- 4H-SiC, vacancy–F complex (V_Si–F_i), k configuration on the Si sublattice, M(q = -1) = 2 μ_B, M(q = -2) = 1 μ_B: HSE06 + one-dimensional multiphonon theory (remark: the spin is unsure; from an extrapolated curve; such values missed their lab check badly, and real capture can be far faster) electron capture cross section by direct multiphonon emission at 300 K for the defect in charge state -1 2.8e-18 cm², electron capture cross section by direct multiphonon emission at 150 K for the defect in charge state -1 6.8e-19 cm², electron capture cross section by direct multiphonon emission at 450 K for the defect in charge state -1 5.3e-18 cm², nonradiative electron capture coefficient at 300 K, direct multiphonon emission, for a center initially in charge state -1 5.5e-11 cm³/s, activation energy of the electron capture cross-section near 300 K, charge state -1 0.05 eV
- AlN, Sc–H complex (Sc_Al–H_i), total spin moment of 0 μB in the +1 charge state and 1 μB in the 0 charge state, with a metastable structure in the 0 charge state: HISS + one-dimensional multiphonon theory with HSE06 coupling (remark: one charge is never the lowest (negative U); the carrier changes its orbital on the way; from an extrapolated curve; such values missed their lab check badly, and real capture can be far faster) electron capture cross section by direct multiphonon emission at 300 K for the defect in charge state +1 6.2e-14 cm²